compound & space group & system & method & remark & result \\
\hline
ReW$_{3}$O$_{12}$ & Cm & - & PET-OMAD-S (machine-learned potential) & - & lowest zone-centre optic mode frequency (negative when imaginary) -27.83 cm⁻¹ \\
MoMg$_{3}$N$_{3}$ & Cmcm & (001) in-plane biaxial strain of +0.8% & PET-OMAD-S (machine-learned potential) & doubtful: it relaxed to a cell whose proportions differ from the given one's by over 8% & volume 12 A^3/atom \\